Computed values

The reaction Mo(CO)6 → Mo(CO)5* + CO* at a full inhibitor layer of benzenethiol (bound by PhSH → C6H5* + S* + ½ H2; 2.0 per nm²) on clean molybdenum (110) surface (cell footprint 1.54 nm², gas pressure set to 10 Pa) was studied in transition-state theory on r²SCAN+rVV10 (remark: not checked against measurements; with estimated vibrations), where its log10 of the pre-exponential factor for the reaction from the adsorbed state in s⁻¹ at 250 °C equals 9.0 and its decadic logarithm of the rate coefficient in s⁻¹ for reaction out of the adsorbed state at 250 °C equals 5.7.
Within transition-state theory on r²SCAN+rVV10, the reaction WCl5 → WCl4* + Cl* at a full inhibitor layer of acetic acid (bound by AcOH → C2H3O2* + ½ H2; 7.4 per nm²) on bare W(110) (1.48 nm² cell, gas at 10 Pa) (remark: not checked against measurements; from a constrained structure, not a true saddle; the adsorbed precursor is ionized, so this holds only at about one per cell; with estimated vibrations) is found to have a log10 of the pre-exponential factor for the reaction from the adsorbed state in s⁻¹ at 400 °C of 12.6 and a decadic logarithm of the rate coefficient in s⁻¹ for reaction out of the adsorbed state at 400 °C of -27.6.
Within transition-state theory on r²SCAN+rVV10, the reaction O-H* + Ru(tmm)(CO)3 → O-Ru(CO)3(tmm·H)* (Ru(tmm)(CO)3 = tricarbonyl(trimethylenemethane)ruthenium) at a full inhibitor layer of acetic acid (bound by AcOH + OH* → C2H3O2* + H2O; 5.6 per nm²), less one molecule per cell, on Cu₂O(100) with 5.6 bridging OH/nm² (model of native copper oxide) (cell footprint 1.43 nm², gas pressure set to 10 Pa) (remark: not checked against measurements; other bonds change too; with estimated vibrations) is found to have a log10 of the pre-exponential factor for the reaction from the adsorbed state in s⁻¹ at 250 °C of 12.9 and a decadic logarithm of the rate coefficient in s⁻¹ for reaction out of the adsorbed state at 250 °C of -3.9.
Within transition-state theory on r²SCAN+rVV10, the reaction [C5H7O2]* + TiCl4 → Cl* + [C5H7O2]TiCl3* at a full inhibitor layer of acetylacetone (enol) (bound by Hacac → C5H7O2* + ½ H2; 3.4 per nm²), less one molecule per cell, on bare TiN(100) (1.78 nm² cell, gas at 10 Pa) (remark: not checked against measurements; from a constrained structure, not a true saddle; the adsorbed precursor is ionized, so this holds only at about one per cell; with estimated vibrations) is found to have a log10 of the pre-exponential factor for the reaction from the adsorbed state in s⁻¹ at 250 °C of 12.0 and a decadic logarithm of the rate coefficient in s⁻¹ for reaction out of the adsorbed state at 250 °C of 10.2.
The reaction HfCp(NMe2)3 → Hf(C5H5)(NMe2)2* + NMe2* (HfCp(NMe2)3 = (cyclopentadienyl)tris(dimethylamido)hafnium) at a full inhibitor layer of methanethiol (bound by MeSH → CH3S* + ½ H2; 6.3 per nm²), less one molecule per cell, on clean ruthenium (0001) surface (cell footprint 1.57 nm², gas pressure set to 10 Pa) was studied in transition-state theory on r²SCAN+rVV10 (remark: not checked against measurements; the inhibitors move aside, over an unknown barrier; with estimated vibrations), where its log10 of the pre-exponential factor for the reaction from the adsorbed state in s⁻¹ at 250 °C equals 8.4 and its decadic logarithm of the rate coefficient in s⁻¹ for reaction out of the adsorbed state at 250 °C equals -10.1.
Within transition-state theory on r²SCAN+rVV10, the reaction SiH2I2 → SiHI2* + H* on clean copper (111) surface (cell footprint 0.88 nm², gas pressure set to 10 Pa) (remark: this method missed its lab check on sticking probabilities; the adsorbed molecule has a nearly broken bond; with estimated vibrations) is found to have a log10 of the pre-exponential factor for the reaction from the adsorbed state in s⁻¹ at 250 °C of 13.4 and a decadic logarithm of the rate coefficient in s⁻¹ for reaction out of the adsorbed state at 250 °C of 1.5.
Within transition-state theory on r²SCAN+rVV10, the reaction Ru(tmm)(CO)3 → Ru(tmm)(CO)2* + CO (Ru(tmm)(CO)3 = tricarbonyl(trimethylenemethane)ruthenium) at a full inhibitor layer of (dimethylamino)trimethylsilane (bound by SiMe3(NMe2) + H* → SiC3H9* + C2H7N; 3.4 per nm²) on amorphous TiO2 with 4.1 OH per nm² (1.46 nm² cell, gas at 10 Pa) (remark: not checked against measurements; a higher saddle may lie on the way; an unconfirmed saddle; one patch of a glass that a learned potential made; with estimated vibrations) is found to have a log10 of the pre-exponential factor for the reaction from the adsorbed state in s⁻¹ at 250 °C of 12.7.
Within transition-state theory on r²SCAN+rVV10, the reaction Mo(CO)6 → Mo(CO)5* + CO at a full inhibitor layer of CF3COOH (bound by CF3COOH + NH2* → C2O2F3* + NH3; 3.4 per nm²), less one molecule per cell, on a-Si₃N₄ surface bearing 4.3 NH₂ groups and 4.3 NH groups per nm² (cell footprint 1.16 nm², gas pressure set to 10 Pa) (remark: not checked against measurements; its edge-sharing tetrahedra may be unusually reactive; one patch of a glass that a learned potential made; the slab has a lower form; with estimated vibrations) is found to have a log10 of the pre-exponential factor for the reaction from the adsorbed state in s⁻¹ at 250 °C of 11.5 and a decadic logarithm of the rate coefficient in s⁻¹ for reaction out of the adsorbed state at 250 °C of -2.1.
The reaction SiMe3(NMe2) → C5H14NSi* + H* (by C-H scission; SiMe3(NMe2) = (dimethylamino)trimethylsilane) on disordered RuO2 layer on Ru(0001), with 3.8 OH per nm² (a model of ruthenium's native oxide) (1.57 nm² cell, gas at 10 Pa) was studied in transition-state theory on r²SCAN+rVV10 (remark: this method missed its lab check on sticking probabilities; includes a change of the surface's moments; includes a rearrangement of the surface; one patch of a glass that a learned potential made; with estimated vibrations), where its log10 of the pre-exponential factor for the reaction from the adsorbed state in s⁻¹ at 250 °C equals 14.9 and its decadic logarithm of the rate coefficient in s⁻¹ for reaction out of the adsorbed state at 250 °C equals 2.1.
The reaction [C4H7O]* + Hf(NMe2)4 → NMe2* + [C4H7O]Hf(NMe2)3* (Hf(NMe2)4 = tetrakis(dimethylamido)hafnium) at a full inhibitor layer of butanal (bound by butanal → C4H7O* + H*; 3.8 per nm²), less one molecule per cell, on bare C54-TiSi2(001) (1.57 nm² cell, gas at 10 Pa) was studied in transition-state theory on r²SCAN+rVV10 (remark: not checked against measurements; an unconfirmed saddle; the slab has a lower form; with estimated vibrations), where its log10 of the pre-exponential factor for the reaction from the adsorbed state in s⁻¹ at 250 °C equals 8.1 and its decadic logarithm of the rate coefficient in s⁻¹ for reaction out of the adsorbed state at 250 °C equals -3.1.
Within transition-state theory on r²SCAN+rVV10, the reaction [C4H9S]* + HfCl4 → Cl* + [C4H9S]HfCl3* at a full inhibitor layer of butanethiol (bound by BuSH + OH* → C4H9S* + H2O; 3.1 per nm²), less one molecule per cell, on amorphous Ta2O5 with 4.7 OH per nm² (1.27 nm² cell, gas at 10 Pa) (remark: not checked against measurements; an unconfirmed saddle; one patch of a glass that a learned potential made; the slab has a lower form; with estimated vibrations) is found to have a log10 of the pre-exponential factor for the reaction from the adsorbed state in s⁻¹ at 250 °C of 13.1 and a decadic logarithm of the rate coefficient in s⁻¹ for reaction out of the adsorbed state at 250 °C of 4.8.
Within transition-state theory on r²SCAN+rVV10, the reaction SiHCl3 → SiHCl2* + Cl* (opening one of the surface's Si-Si bonds) on Si(100)-(2×1) with two H per dimer, one on each dimer atom (cell footprint 1.18 nm², gas pressure set to 10 Pa) (remark: this method missed its lab check on sticking probabilities; a lower path may exist; with estimated vibrations) is found to have a log10 of the pre-exponential factor for the reaction from the adsorbed state in s⁻¹ at 250 °C of 12.4 and a decadic logarithm of the rate coefficient in s⁻¹ for reaction out of the adsorbed state at 250 °C of -11.2.